With PET-MAD-S 1.6 (machine-learned potential), we obtain for Al₃C₅Zr₃ in P6₃/mmc (+2% biaxial strain in the (0001) plane) a volume of 13 Å³ per atom.